Ni3In (space group P63/mmc), -2.4% uniaxial strain along [1-100] by r2SCAN meta-GGA -> density of states within about 0.2 eV of the Fermi energy 0.856 states/eV per atom, spin polarization near E_F -60.72 %, maximum local spin moment 0.347 μB, strain energy 3.986 meV per atom, stress along the uniaxial loading direction (positive for tension) -4.236 GPa
Zr2MgAl (space group Pmmm), on the lattice of Zr2ZnAl by DFT (PBEsol) -> electron-phonon resistivity at 300 K 26.0 μΩ·cm
hcp iron, +0.75% shear strain between [0001] and [1-100] by PET-OMat-S (machine-learned potential) -> lowest ω_opt(Γ) (< 0 if imaginary) 253.0 1/cm
LaSn2 (space group P-3m1), on the lattice of SrSn2 by vdW-DF2 -> lowest ω_opt(Γ) (< 0 if imaginary) 87.46 1/cm
ScHfCu4 (space group P4/mmm) by DFT (PBEsol) -> atomic volume 14.6 Å^3/atom
GaBP2 (space group P3m1) by PET-OMat-S (machine-learned potential) -> E_f -0.15 eV/atom
PbCd3SSe3 (space group Pmm2) by OFR2 -> m_h* (harmonic average over directions) 0.884 m₀
Tl2AsF5 (space group I4mm) by GW (G0W0 from LDA) -> calculated direct gap E_g,dir 5.912 eV
CsO2F2 (space group C2/m), on the lattice of RbO2F2 by HSE06 hybrid DFT (remark: without LO-TO splitting) -> highest phonon wavenumber at q = 0 (without LO–TO splitting) 1792 1/cm
Co3Si (space group Pm-3m), -0.75% biaxial strain in the (111) plane by r2SCAN meta-GGA -> density of states within about 0.2 eV of the Fermi energy 0.851 states/eV per atom, average Fermi velocity 3.291 10⁵ m/s, spin polarization near E_F -44.82 %, maximum local spin moment 1.546 μB, strain energy 1.733 meV per atom, mean in-plane stress (negative in compression) -2.840 GPa
B7P2As3Sb2 (space group R3m), +3.6% biaxial strain in the (11-20) plane, other dimensions held by PET-MAD-S 1.6 (machine-learned potential) -> lowest ω_opt(Γ) (< 0 if imaginary) 62.36 1/cm
RbK4AuP2 (space group R-3m) by MACE-MPA-0+D3(BJ) (machine-learned potential) -> incompressibility 24 GPa